DFT results

## hexagonal Ti₂AlC (space group #194), MAX phase, shear system (0001)[2-1-10], all other stress components held at zero
r2SCAN meta-GGA results
shortest interatomic distance d(Ti–Al) at the highest stress for pairs that were neighbours before straining: 2.78 Å
maximum Ti–Al bond length at peak stress (bonds as defined in the unstrained crystal): 3.22 Å
shortest interatomic distance d(Ti–C) at the highest stress for pairs that were neighbours before straining: 2.07 Å
maximum Ti–C bond length at peak stress (bonds as defined in the unstrained crystal): 2.13 Å
shortest Al–Al bond length at peak stress among bonds present in the unstrained crystal: 3.04 Å
largest separation of initially neighboring aluminum atoms at the highest stress reached: 3.06 Å